compound, symmetry, case, theory, calculated smallest direct gap [eV]
AlPO4(100), "I-4, tetragonal", 7.6 Å thick layer, HSE06@PBE, 5.598